Calculated properties

Q: What does HSE06-D3(BJ)//r2SCAN+rVV10 give for the reaction PH* → P* + H* (decomposition of an adsorbed fragment; the group's H moves to a surface Ge atom that is bonded to its site) bridging neighbouring atoms of two dimers in one row (Ge and Ge) on otherwise clean Ge(001)-2×1 (2.56 nm² cell) (remark: not checked against measurements; the surface rearranged as it relaxed)?
A: The reaction energy for forming the product at the most favorable site found is -0.17 eV.

Q: What does optB88-vdW//rev-vdW-DF2 give for the reaction Si3H8* → SiH3SiH2* + SiH3* on Co/Si-terminated CoSi(100) precovered with 2.6 acac per nm² (1.56 nm² cell, acac: acetylacetonate) (remark: not checked against measurements; an adsorbate has partly split; it may split as it lands)?
A: The reaction energy with each species adsorbed separately is 0.33 eV.

Q: What does r2SCAN+rVV10 give for the reaction Al-O + NH3 → Al-NH2 + H-O of one molecule with one Al-O bond in amorphous Al2SiO5 network (local geometry of one site selected for a low transition state: Al–O 1.7 Å, Al–O–Al 126°, 4 O nearest neighbours at the attacked Al, 2 Al at the leaving O) (remark: this method missed its lab check on reaction energies; a learned potential made the glass; other bonds change too; the search is unsure in glasses with a metal; the attacked bond doesn't fully break)?
A: The ΔEr with respect to the isolated gas molecule and the empty glass host (exothermic if < 0) is -0.96 eV.

Task: estimate the optB88-vdW//rev-vdW-DF2 result for the reaction AlCpCl2* → AlCpCl* + Cl* on Al-terminated D023-ZrAl3(110) (remark: this method puts whole depositions too far uphill).
Answer: reaction energy with each species adsorbed separately 0.01 eV